DFT results

We ran r2SCAN+rVV10 on the etch step *RuO3 + *Cl → RuO3Cl(g) (the Ru is an adatom, and takes Cl from the terrace) on Ru(0001) whose terrace holds 6.0 Cl atoms per nm² (1.01 nm² cell) (remark: the saddle may be that of another motion) and found that its Ru-Cl distance at the transition state (a bond that the reaction forms) is 2.71 Å, its Ru-Cl distance at the transition state (a bond that the reaction breaks, shortest of 3) is 2.35 Å, its Ru-Cl distance at the transition state (a bond that the reaction breaks, longest of 3) is 3.68 Å and its lower bound on the transition state's imaginary frequency is 50 cm-1.